Q: What does DFT-r2SCAN give for a Cr dopant on a Sb site in famatinite (Cu<sub>3</sub>SbS<sub>4</sub>) (1 in 4)?
A: The unit-cell parameter a is 5.322 Å, the unit cell dimension c is 10.68 Å, the average distance from the dopant site to its 4 nearest neighbors is 2.239 Å and the relative change in volume per atom is -2.427 %.